First-principles data

The band of the bend of OH bonded to Hf (mixed with the torsion of OH bonded to Si; one mode per cell) at the reacting site before the step O-HfCl2(OH)* + H2O → O-HfCl(OH)2* + HCl (earlier: HfCl4 binds at O-H and loses Cl as HCl, then H2O replaces the grafted group's Cl with OH, releasing HCl) on hydroxylated (101) face of α-cristobalite SiO2 with 4.9 OH nm⁻² present as single silanols (1.6 nm² cell) was studied in GGA-PBEsol (remark: such values missed their lab check in r2SCAN+rVV10), where its harmonic wavenumber equals 633 cm-1.
The band of the symmetric N-C stretch of CH3 bonded to N (one mode per cell) at the reacting site before the step O-H* + O-SiMe2(NMe2)* → (O)2SiMe2* + HNMe2 (earlier: SiMe2(NMe2)2 binds at O-H and loses NMe2 as HNMe2) on amorphous InGaZnO4 surface with 6.9 OH groups per nm² (1.2 nm² cell) was studied in GGA-PBEsol (remark: such values missed their lab check in r2SCAN+rVV10; one small patch, and a learned potential made the glass), where its harmonic wavenumber equals 932 cm-1.
Within RPBE at r2SCAN's lattice, a F–C defect pair (F_C–C_Si) in 4H-SiC (4H polytype, charge +2, Cs symmetry, local vibrational mode: the 3rd highest of 3, mostly of atoms other than the defect's C and F, in a phonon gap) (remark: its lab check passed, but had no case like this) is found to have a harmonic wavenumber of 683 cm-1.
A gain peak (mostly the Si-H stretch of SiH bonded to two Ge and Si) in the infrared difference spectrum (after less before, reacting groups only, field normal to the surface, 20 cm-1 line width) of the step SiH3CH3(g) → SiH2CH3* + H* (at the two atoms of one dimer (bare Si and bare Si)) on clean Si0.25Ge0.75(001)-2×1 (2.5 nm² cell) was studied in r2SCAN+rVV10 (remark: the product may have lower forms), where its harmonic wavenumber equals 2149 cm-1.
The band of the antisymmetric Mo-O stretch of O bonded to Hf and Mo (2 modes per cell) at the reacting site before the step O-MoO2Cl* + H2O → O-MoO2(OH)* + HCl (earlier: MoO2Cl2 binds at O-H and loses Cl as HCl) on hydroxylated m-HfO2(-111) surface (OH coverage: 2.3 nm⁻² terminal, 2.3 nm⁻² bridging) (1.3 nm² cell) was studied in r2SCAN+rVV10 (remark: such values missed their lab check in r2SCAN+rVV10), where its harmonic wavenumber (intensity-weighted mean) equals 821 cm-1.
A Mg–Fe defect pair (Mg_Ga–Fe_Ga) in alpha-GaN (charge 0, Cs symmetry, local vibrational mode: the 2nd highest of 3, in a phonon gap) was studied in PBEsol at r2SCAN's lattice (remark: its lab check passed, but had no case like this), where its harmonic wavenumber equals 359 cm-1.
Within r2SCAN+rVV10, the band of the up-and-down vibration of H bonded to three Rh (mixed with the in-plane vibration of H bonded to three Rh; one mode per cell) at the reacting site after the step SiH2Cl* → SiH2* + Cl* (earlier: SiH2Cl2 dissociates at its bond to Cl) on adsorbate-free Rh(111) (1.0 nm² cell) (remark: such values missed their lab check in r2SCAN+rVV10; the product may have lower forms) is found to have a harmonic wavenumber of 1374 cm-1 and a harmonic wavenumber with D in place of H of 975 cm-1.
The band of the antisymmetric C-H stretch of CH3 bonded to N (4 modes per cell) at the reacting site after the step SiMe3* → SiMe2* + Me* (earlier: SiMe3(NMe2) dissociates at its bond to NMe2) on adsorbate-free Al(111) (1.1 nm² cell) was studied in GGA-PBEsol (remark: such values missed their lab check in r2SCAN+rVV10; the product may have lower forms), where its harmonic wavenumber (intensity-weighted mean) equals 2972 cm-1.
The band of the wag of NH2 bonded to Hf and Si (one mode per cell) at the reacting site after the step N-Hf(NH2)(NMe2)2* + NH3 → N-Hf(NH2)2(NMe2)* + HNMe2 (earlier: Hf(NMe2)4 binds at N-H and loses NMe2 as HNMe2, then NH3 replaces the grafted group's NMe2 with NH2, releasing HNMe2) on (0001) face of beta-Si3N4 carrying 6.0 NH2 sites and 6.0 NH sites per nm² (1.5 nm² cell) was studied in GGA-PBEsol (remark: such values missed their lab check in r2SCAN+rVV10; another conformer than in r2SCAN+rVV10; the product may have lower forms), where its harmonic wavenumber equals 785 cm-1.
The band of the rock of CH3 bonded to N (the 2nd highest in wavenumber of 4 such; 2 modes per cell) at the reacting site after the step SiMe3(NMe2) → SiMe3* + NMe2* on bare hexagonal-structure La2O3(0001) slab (1.2 nm² cell) was studied in r2SCAN+rVV10 (remark: such values missed their lab check in r2SCAN+rVV10; the product may have lower forms), where its harmonic wavenumber (intensity-weighted mean) equals 1134 cm-1 and its harmonic wavenumber with D in place of H equals 897 cm-1.
Within GGA-PBEsol, the band of the bend of CH bonded to two C and three Mo (mixed with the bend of CH bonded to two C, Mo and Pt; the 3rd highest in wavenumber of 4 such; 2 modes per cell) at the reacting site after the step Pt(MeCp)Me3 → Pt(MeCp)Me2* + Me* on adsorbate-free Mo(110) (1.1 nm² cell) (remark: such values missed their lab check in r2SCAN+rVV10; other bonds also changed, which the equation doesn't show; the product may have lower forms) is found to have a harmonic wavenumber (intensity-weighted mean) of 947 cm-1.
Within GGA-PBEsol, the band of the symmetric Ge-H stretch of GeH3 bonded to Ge (2 modes per cell) at the reacting site after the step Ge2H6(g) → GeH3* + GeH3* (at two bonded surface atoms (bare Ge and bare Ge)) on otherwise H-passivated (110) surface of Si (1.3 nm² cell) (remark: the product may have lower forms) is found to have a harmonic wavenumber (intensity-weighted mean) of 2050 cm-1.